At the HSE06-D3(BJ)//r²SCAN+rVV10 level, the reaction HfCp2Cl2 → Hf(C5H5)2Cl* + Cl* (opening one of the surface's Si-Si bonds; HfCp2Cl2 = dichlorobis(cyclopentadienyl)hafnium) on Si(100)-(2×1), with one H on each dimer atom (1.18 nm² cell) (remark: r2SCAN+rVV10 missed its lab check on barriers; a lower path may exist; the saddle may be that of another motion) shows a transition-state energy relative to the adsorbed state of 2.12 eV and a transition-state level, with the zero of energy at the separated reactants of 1.38 eV.
At the rev-vdW-DF2//r²SCAN+rVV10 level, the reaction SiHCl3(g) → SiHCl2* + Cl* (dissociative adsorption; SiHCl2 goes to the Ge atom and Cl to the Si atom) at the two atoms of one dimer (bare Si and bare Ge) on H-terminated Si0.5Ge0.5(001)-(2×1) apart from the reaction site, pseudomorphically strained to Si (−2.0%) (lateral cell area of 2.36 nm²) (remark: r2SCAN+rVV10 missed its lab check on barriers; a barrierless path may exist; one random arrangement of the alloy) shows a forward reaction barrier from the adsorbed state of 0.36 eV, a ΔE‡ measured from the infinitely separated reactants of -0.05 eV, an activation energy for the back reaction of 1.80 eV and an effective energy barrier (largest climb from any state to any later state on the path) of 0.36 eV.
At the r²SCAN+rVV10 level, the reaction [C4H10O3P]* + Ru(PhEt)(Et-chd) → [C4H10O3P]Ru(PhEt)* + Et-chd (Ru(PhEt)(Et-chd) = (1-ethyl-1,4-cyclohexadiene)(ethylbenzene)ruthenium) at a full inhibitor layer of butylphosphonic acid (bound by BuPO3H2 → PC4H10O3* + ½ H2; 5.6 per nm²), less one molecule per cell, on bare (100) face of TiN (slab cell with a surface area of 1.78 nm²) (remark: not checked against measurements; from a constrained structure, not a true saddle; its electronic state is in doubt) shows a transition-state energy relative to the adsorbed state of 5.84 eV.
According to HSE06-D3(BJ)//r²SCAN+rVV10, the reaction 2 P (top layer) → P2(g) + a dimer vacancy (desorption of a group V dimer) at the two atoms of one dimer (bare P and bare P) on clean Si(001)-2×1, strained by −3.0% in its plane, with its top layer of P (2.22 nm² cell) (remark: not checked against measurements; for the first to leave a perfect terrace; no saddle was found) has an activation energy of 6.66 eV.
At the HSE06-D3(BJ)//r²SCAN+rVV10 level, the reaction OctSH → C8H17S* + H* (by S-H scission, opening one of the surface's Si-O bonds; OctSH = 1-octanethiol) on SiOCH model surface of methylated a-SiO2 (2.8 Si-CH3/nm², 1.4 OH/nm²) (slab cell with a surface area of 2.90 nm²) (remark: r2SCAN+rVV10 missed its lab check on barriers; one patch of a glass that a learned potential made; the slab may have a lower form) shows a transition-state energy relative to the adsorbed state of 1.42 eV and a transition-state level, with the zero of energy at the separated reactants of 0.41 eV.
According to HSE06-D3(BJ)//r²SCAN+rVV10, the reaction AcOH → OAc* + H* (by O-H scission; AcOH = acetic acid) on amorphous Ta2O5 surface bearing 4.7 OH groups per nm² (slab cell with a surface area of 1.27 nm²) (remark: r2SCAN+rVV10 missed its lab check on barriers; one patch of a glass that a learned potential made; the slab has a lower form) has a transition-state energy relative to the adsorbed state of 0.44 eV and a transition-state level, with the zero of energy at the separated reactants of -1.07 eV.
According to HSE06-D3(BJ)//r²SCAN+rVV10, the reaction NH3(g) + CH3* → NH2* + CH4(g) (exchange with a surface group; the molecule's H atom bonds to the surface group's C atom, and the rest of the molecule stays on the surface) at a surface Sc atom next to Ga on otherwise H-terminated GaN(0001) (θ_H = 0.75 ML, neighbouring Ga site occupied by H, cell area 1.05 nm²) (remark: not checked against measurements) has a forward reaction barrier from the adsorbed state of 0.48 eV, a ΔE‡ measured from the infinitely separated reactants of -1.56 eV and a backward barrier from the adsorbed products of 0.95 eV.
At the rev-vdW-DF2//r²SCAN+rVV10 level, the reaction O-H* + MoOF4 → O-MoOF3* + HF on amorphous TiO2 surface bearing 4.1 OH groups per nm² (slab cell with a surface area of 1.46 nm²) (remark: r2SCAN+rVV10 missed its lab check on barriers; one patch of a glass that a learned potential made) shows a transition-state energy relative to the adsorbed state of 0.55 eV and a transition-state level, with the zero of energy at the separated reactants of -0.58 eV.
According to r²SCAN+rVV10, the reaction BuSH → SBu* + H* (by S-H scission; BuSH = butanethiol) on Co(0001) surface with a full monolayer of hydrogen adsorbed at fcc sites (slab cell with a surface area of 0.84 nm²) (remark: this method missed its lab check on barriers) has a transition-state energy relative to the adsorbed state of 0.81 eV and a transition-state level, with the zero of energy at the separated reactants of 0.23 eV.
According to rev-vdW-DF2//r²SCAN+rVV10, the reaction ZnEt2 → ZnC2H5* + C2H5* (ZnEt2 = diethylzinc) on Mo(110) (clean surface) (slab cell with a surface area of 1.12 nm²) (remark: r2SCAN+rVV10 missed its lab check on barriers; from a constrained structure, not a true saddle) has a transition-state energy relative to the adsorbed state of 1.95 eV and a transition-state level, with the zero of energy at the separated reactants of 0.28 eV.
At the RPBE//r²SCAN+rVV10 level, the ligand transfer F* + AlCl3 → Cl* + AlFCl2, which hands Cl to a top Al atom (originally bonded to 3 O and 3 F) on fluorinated α-Al2O3(0001) with 15.3 F/nm² (A = 1.37 nm² per surface cell) (remark: r2SCAN+rVV10 missed its lab check on barriers; a surface atom is also pulled from its site; this method's largest rise lies between other states) shows an intrinsic barrier from the adsorbed state of 1.43 eV, a relative energy of the transition state, with the separated reactants as zero of 1.79 eV and a backward barrier from the adsorbed product state of 0.74 eV.
According to optB88-vdW//r²SCAN+rVV10, the reaction [C2H3O2]* + Mo(NtBu)2(NMe2)2 → NMe2* + [C2H3O2]Mo(NtBu)2(NMe2) (Mo(NtBu)2(NMe2)2 = bis(tert-butylimido)bis(dimethylamido)molybdenum) at a full inhibitor layer of acetic acid (bound by AcOH + NH2* → C2H3O2* + NH3; 4.3 per nm²) on a-Si3N4 with an areal density of 4.3 per nm² for NH2 and 4.3 per nm² for NH (slab cell with a surface area of 1.16 nm²) (remark: not checked against measurements; an unconfirmed saddle; crowded by its periodic images; its edge-sharing tetrahedra may be unusually reactive; one patch of a glass that a learned potential made; other bonds change too; the slab has a lower form) has a transition-state energy relative to the adsorbed state of 2.34 eV.
At the r²SCAN+rVV10 level, the reaction Si-C + HCl → Si-Cl + H-C of one molecule with one Si-C bond in hydrogenated amorphous silicon carbonitride (SiCN:H) with 39% H (modelled as Si36N22C28H54) (at the bond with the lowest transition state found) (remark: barely checked against measurements; the glass is a bond-switching model; probably about 0.2 eV too low, to judge by coupled cluster on molecules; the molecule may have easier ways to react) shows a barrier to reaction from the molecule's energetically most favourable state beside the bond of 0.28 eV.
At the rev-vdW-DF2//r²SCAN+rVV10 level, the reaction N-H* + SiMe3(NMe2) → N-SiMe3* + HNMe2 (SiMe3(NMe2) = (dimethylamino)trimethylsilane) on a-Si2N2O surface with 1.7 NH2 nm⁻², 3.4 OH nm⁻² and 3.4 NH nm⁻² (slab cell with a surface area of 1.18 nm²) (remark: r2SCAN+rVV10 missed its lab check on barriers; its edge-sharing tetrahedra may be unusually reactive; one patch of a glass that a learned potential made; the slab has a lower form) shows a transition-state energy relative to the adsorbed state of 1.15 eV and a transition-state level, with the zero of energy at the separated reactants of 0.42 eV.
According to optB88-vdW//r²SCAN+rVV10, the reaction butanal → C4H7O* + H* (as an enolate) on Cu2O(100) with a bridging OH density of 5.6 nm⁻², as a model of the native oxide on Cu (slab cell with a surface area of 1.43 nm²) (remark: r2SCAN+rVV10 missed its lab check on barriers; a lower path may exist) has a transition-state energy relative to the adsorbed state of 1.57 eV and a transition-state level, with the zero of energy at the separated reactants of 0.81 eV.
At the RPBE//r²SCAN+rVV10 level, the reaction BuPO3H2 → O2P(OH)Bu* + H* (by O-H scission; BuPO3H2 = butylphosphonic acid) on bare Pt(111) (1.07 nm² cell) (remark: r2SCAN+rVV10 missed its lab check on barriers; its electronic state is in doubt) shows a transition-state energy relative to the adsorbed state of 0.78 eV and a transition-state level, with the zero of energy at the separated reactants of 1.08 eV.
According to HSE06-D3(BJ)//r²SCAN+rVV10, the reaction H* + H* → H2(g) (recombinative desorption) at an atom of a step's edge and a top atom bonded to it (C-H and Si-H) on hydrogen-covered (0001) face of 4H-SiC with bilayer-high surface steps (lateral cell area of 2.62 nm²) (remark: r2SCAN+rVV10 missed its lab check on barriers) has an activation energy of 3.46 eV and a backward barrier from the adsorbed products of 0.50 eV.
At the PBE0-D3(BJ) on r²SCAN+rVV10 geometries level, the reaction Si-Si + NH3 → Si-NH2 + H-Si of one molecule with one Si-Si bond in Si44O66 model of amorphous SiOₓ with x = 1.5 (for one 2.33 Å bond taken as typical, between an attacked Si with 3 O and 1 Si nearest neighbours and a leaving Si with 1 O and 3 Si at 104°, 108° and 114° to the bond) (remark: barely checked against measurements; the glass is a bond-switching model; other bonds change too; probably about 0.2 eV too low, to judge by coupled cluster on molecules; the highest of 2 saddles; includes the molecule's move from another atom, where it may react more easily) shows a barrier to reaction from the molecule's energetically most favourable state beside the bond of 2.84 eV.
At the rev-vdW-DF2//r²SCAN+rVV10 level, the reaction Si2H6(g) → Si2H5* + H* (dissociative adsorption) at the two atoms of one dimer (bare Si and bare Si) on clean Si(001)-2×1, with one As atom just under the site (2.36 nm² cell) (remark: r2SCAN+rVV10 missed its lab check on barriers; a lower path may exist) shows a forward reaction barrier from the adsorbed state of 0.53 eV, a ΔE‡ measured from the infinitely separated reactants of -0.04 eV, an activation energy for the back reaction of 2.08 eV and an effective energy barrier (largest climb from any state to any later state on the path) of 0.53 eV.